First-principles data

Formula & Symmetry & System & Theory & Surface energy [J/m²] \\
\hline
BiSn3Te4 & R-3m & (10-17) surface & r2SCAN+rVV10 & 0.23 \\